Simulation summary

Crystal & Case & Theory & Remark & Result \\
\hline
clean (100)-oriented MgO surface & C atom (in C5HF6O2; bonded to O and 2 C; one of 2 alike) of reacted hexafluoroacetylacetone (enol) (split into C5HF6O2 (on Mg) and H (on O)), adsorbed at a surface density of 0.71 × 10¹⁴ per cm² & r2SCAN ΔSCF on r2SCAN+rVV10 geometries & its lab check passed, but had no case like this; other products may be lower; less sure, as electrons probably drifted into a level that the hole pulls down & core-level C 1s binding energy (from the vacuum level of the adsorbate-free surface, calibrated to one measured line) 292.23 eV \\
hydroxyl-covered monoclinic HfO$_2$(001) with a bridging OH density of 7.6 × 10¹⁴ cm⁻² & C atom (bonded to H and 2 C; one of 3 alike) of intact adsorbed HfCp(NMe2)3, adsorbed at a surface density of 0.95 × 10¹⁴ per cm² & r2SCAN ΔSCF on r2SCAN+rVV10 geometries & its lab check passed, but had no case like this; partly dissociated, with a bond stretched by over 18%; at best metastable, as a reacted form is lower & core-level C 1s binding energy (from the vacuum level of the adsorbate-free surface, calibrated to one measured line) 288.43 eV \\
bare TiO$_2$ anatase (101) surface & C atom (bonded to H and 2 C; one of 3 alike) of intact adsorbed pyridine, adsorbed at a surface density of 0.86 × 10¹⁴ per cm² & r2SCAN ΔSCF on r2SCAN+rVV10 geometries & - & core-level C 1s binding energy (from the vacuum level of the adsorbate-free surface, calibrated to one measured line) 290.88 eV \\
hydroxylated α-Al$_2$O$_3$(0001) surface with 15.3 bridging OH groups per nm² & C atom (in a molecule with no bond to the surface; bonded to 2 H and 2 C; one of 2 alike) of intact adsorbed BuNH2, adsorbed at a surface density of 0.73 × 10¹⁴ per cm² & PBEsol ΔSCF on r2SCAN+rVV10 geometries & - & core-level C 1s binding energy (from the vacuum level of the adsorbate-free surface, calibrated to one measured line) 289.58 eV \\
bare Ir(111) & C atom (bonded to O and 2 C, and to Ir of the surface; C-O 1.40 Å, C-C 1.44 to 1.50 Å, C-surface Ir 2.19 Å) of intact adsorbed Ir(acac)3, coverage 0.63 per nm² & RPBE ΔSCF on r2SCAN+rVV10 geometries & its lab check passed, but had no case like this & core-level C 1s binding energy (from the Fermi level, calibrated to one measured line) 285.72 eV \\
bare Ru(0001) & C atom (bonded to 2 H, N and C) of intact adsorbed HNEtMe, coverage 0.99 per nm² & RPBE ΔSCF on r2SCAN+rVV10 geometries & its lab check passed, but had no case like this & core-level C 1s binding energy (from the Fermi level, calibrated to one measured line) 285.72 eV \\
hydroxyl-covered monoclinic ZrO$_2$($\bar{1}$11) with a bridging OH density of 4.5 × 10¹⁴ cm⁻² & C atom (bonded to H, 2 C and Co; one of 5 alike) of intact adsorbed CoCp(CO)2, adsorbed at a surface density of 0.75 × 10¹⁴ per cm² & PBEsol ΔSCF on r2SCAN+rVV10 geometries & its lab check passed, but had no case like this & core-level C 1s binding energy (from the vacuum level of the adsorbate-free surface, calibrated to one measured line) 290.46 eV \\
dried amorphous SiO2, with strained, exposed Si and 1.4 free OH per nm² & C atom (bonded to 3 H and Hf) of intact adsorbed HfCp2Me2, coverage 0.69 per nm² & PBEsol ΔSCF on r2SCAN+rVV10 geometries & its lab check passed, but had no case like this; one small patch, and a learned potential made the glass; the surface is metastable, as it has a lower form; partly dissociated, with a bond stretched by over 18%; at best metastable, as a reacted form is lower & core-level C 1s binding energy (from the vacuum level of the adsorbate-free surface, calibrated to one measured line) 290.06 eV \\
amorphous Si3N4 with 4.3 NH2 and 4.3 NH per nm² & C atom (in C11H20O2; bonded to O and 2 C, and to N of the surface) of reacted 2,2,6,6-tetramethyl-3,5-heptanedione (enol) (inserted into a surface Si-N bond), coverage 0.43 per nm² & HSE06 ΔSCF on r2SCAN+rVV10 geometries & its lab check passed, but had no case like this; one small patch, and a learned potential made the glass; the surface is metastable, as it has a lower form; other products may be lower & core-level C 1s binding energy (from the vacuum level of the adsorbate-free surface, calibrated to one measured line) 291.32 eV \\
bare (100)-oriented germanium surface with asymmetric dimers in a primitive (2×2) pattern & C atom (in C4H10Ga; bonded to 2 H, C and Ga; one of 2 alike) of reacted GaEt3 (split into C4H10Ga (on Ge) and C2H5 (on Ge)), adsorbed at a surface density of 0.78 × 10¹⁴ per cm² & r2SCAN ΔSCF on r2SCAN+rVV10 geometries & its lab check passed, but had no case like this; other products may be lower & core-level C 1s binding energy (from the vacuum level of the adsorbate-free surface, calibrated to one measured line) 288.12 eV \\
clean (10$\bar{1}$0)-oriented AlN surface & C atom (in C2H5; bonded to 3 H and C) of reacted GaEt3 (split into C4H10Ga (on Al and N) and C2H5 (on Al)), adsorbed at a surface density of 1.08 × 10¹⁴ per cm² & HSE06 ΔSCF on r2SCAN+rVV10 geometries & its lab check passed, but had no case like this; other products may be lower & core-level C 1s binding energy (from the vacuum level of the adsorbate-free surface, calibrated to one measured line) 289.29 eV \\
Si(100)-(2×1), with one Cl on each dimer atom & C atom (in C4H11N; bonded to 3 C and N) of reacted tBuNH2 (bonded to the surface, from which Cl came loose), coverage 0.85 per nm² & PBEsol ΔSCF on r2SCAN+rVV10 geometries & other products may be lower & core-level C 1s binding energy (from the vacuum level of the adsorbate-free surface, calibrated to one measured line) 292.06 eV \\
hydroxylated (111)-oriented slab of bixbyite In$_2$O$_3$ with 3.4 bridged OH groups per nm² & C atom (in C2H6Ga; bonded to 3 H and Ga; C-Ga 1.97 Å) of the adsorbed product of the step O-H* + GaMe3 → O-GaMe2* + CH4, adsorbed at a surface density of 0.56 × 10¹⁴ per cm² & PBEsol ΔSCF on r2SCAN+rVV10 geometries & its lab check passed, but had no case like this; the product may have lower forms & core-level C 1s binding energy (from the vacuum level of the adsorbate-free surface, calibrated to one measured line) 288.32 eV \\
amorphous Si$_2$N$_2$O terminated with 1.7 NH$_2$, 3.4 OH and 3.4 NH per nm² & C atom (bonded to O and 2 C, and to N of the surface) of intact adsorbed acetone, adsorbed at a surface density of 0.85 × 10¹⁴ per cm² & HSE06 ΔSCF on r2SCAN+rVV10 geometries & its lab check passed, but had no case like this; one small patch, and a learned potential made the glass; the surface is metastable, as it has a lower form & core-level C 1s binding energy (from the vacuum level of the adsorbate-free surface, calibrated to one measured line) 292.82 eV \\
hydroxylated rutile SnO2(110), with 4.7 terminal OH and 4.7 bridging OH per nm² & C atom (in CHO2; bonded to H and 2 O) of the adsorbed product of the step OH* + HCOOH → O2CH* + H2O, coverage 0.78 per nm² & HSE06 ΔSCF on r2SCAN+rVV10 geometries & its lab check passed, but had no case like this; the product may have lower forms; less sure, as electrons probably drifted into a level that the hole pulls down & core-level C 1s binding energy (from the vacuum level of the adsorbate-free surface, calibrated to one measured line) 294.25 eV \\
bare Cu(111) & C atom (in CH3Al; bonded to 3 H and Al) of the adsorbed product of the step AlMe2* → AlMe* + Me* (earlier: AlMe3 monomer dissociates at its bond to Me), coverage 1.14 per nm² & r2SCAN ΔSCF on r2SCAN+rVV10 geometries & its lab check passed, but had no case like this; the product may have lower forms; the hole is probably overscreened in this small cell & core-level C 1s binding energy (from the Fermi level, calibrated to one measured line) 283.84 eV \\